First-principles data

| formula | case | theory | remark | charge state stable throughout the bandgap of single-layer WSe₂ [e] |
|---|---|---|---|---|
| O vacancy with 2 La in place of 2 Hf beside it near the interface of amorphous HfO2 on monolayer WSe2 | 2.0 Å into the amorphous HfO2 from interface 1 | HISS | one site in one model; shallow levels aren't counted | 0.00 |